DFT results

DFT-r2SCAN run on BaMgAu5Si2 in P4/mmm finished: electronic density of states at the Fermi level N(E_F) = 0.32 per eV per atom
DFT-r2SCAN run on Cr₃Mn₂N in P4₁, No. 76 finished: electronic density of states at the Fermi level N(E_F) = 0.34 per eV per atom
DFT-r2SCAN run on Sc₂Hf₂Zr in R3̄m, No. 166 finished: electronic density of states at the Fermi level N(E_F) = 1.26 per eV per atom
DFT-r2SCAN run on MnNi₄Zn₃ in R3̄m, No. 166 finished: electronic density of states at the Fermi level N(E_F) = 0.29 per eV per atom
DFT-r2SCAN run on Sc₂MgPd₄Al in P4/mmm, No. 123 finished: electronic density of states at the Fermi level N(E_F) = 0.51 per eV per atom
DFT-r2SCAN run on PdV₃S₆ in P1̄, No. 2 finished: electronic density of states at the Fermi level N(E_F) = 0.34 per eV per atom
DFT-r2SCAN run on HoRu2Si2 in I4/mmm finished: electronic density of states at the Fermi level N(E_F) = 0.42 per eV per atom
DFT-r2SCAN run on Pd5AgBi in P4/mmm finished: electronic density of states at the Fermi level N(E_F) = 0.55 per eV per atom
DFT-r2SCAN run on Ca3Ni4Al4 in I-43m finished: electronic density of states at the Fermi level N(E_F) = 0.42 per eV per atom
DFT-r2SCAN run on Mg₅Au₆Sn in Cmmm, No. 65 finished: electronic density of states at the Fermi level N(E_F) = 0.27 per eV per atom
DFT-r2SCAN run on BaIr2P2 in I4/mmm finished: electronic density of states at the Fermi level N(E_F) = 0.49 per eV per atom
DFT-r2SCAN run on Hf₃Au₄Si₂ in P6̄2m, No. 189 finished: electronic density of states at the Fermi level N(E_F) = 0.33 per eV per atom
DFT-r2SCAN run on Ta₂MnFeIr₂Zn₂ in P4̄m2, No. 115 finished: electronic density of states at the Fermi level N(E_F) = 0.53 per eV per atom
DFT-r2SCAN run on Fe₅Co₃ in P2/m, No. 10 finished: electronic density of states at the Fermi level N(E_F) = 0.37 per eV per atom
DFT-r2SCAN run on Sr2Ca2Mg3 in Cmmm finished: electronic density of states at the Fermi level N(E_F) = 0.79 per eV per atom
DFT-r2SCAN run on CaPd₄Zn₈ in I4/mmm, No. 139 finished: electronic density of states at the Fermi level N(E_F) = 0.39 per eV per atom
DFT-r2SCAN run on Sc3RuZn2 in P4/mmm finished: electronic density of states at the Fermi level N(E_F) = 0.60 per eV per atom
DFT-r2SCAN run on V₁₆SiC₄ in C2/m, No. 12 finished: electronic density of states at the Fermi level N(E_F) = 0.66 per eV per atom
DFT-r2SCAN run on ScAg₂Sb in P4/mmm, No. 123 finished: electronic density of states at the Fermi level N(E_F) = 0.28 per eV per atom
DFT-r2SCAN run on ScFe3Co8Ga4 in R-3m finished: electronic density of states at the Fermi level N(E_F) = 0.42 per eV per atom
DFT-r2SCAN run on Ag₄F₃ in Amm2, No. 38 finished: electronic density of states at the Fermi level N(E_F) = 0.24 per eV per atom
DFT-r2SCAN run on MgRhGa in P6̄2m, No. 189 finished: electronic density of states at the Fermi level N(E_F) = 0.35 per eV per atom
DFT-r2SCAN run on shandite-type Ni₃Tl₂S₂ finished: electronic density of states at the Fermi level N(E_F) = 0.55 per eV per atom
DFT-r2SCAN run on B2 FeRh in Pm-3m finished: electronic density of states at the Fermi level N(E_F) = 0.86 per eV per atom